CsCl-type CaHg (Pm3̄m, No. 221) by optB88-vdW -> volume 26.9 Å³/atom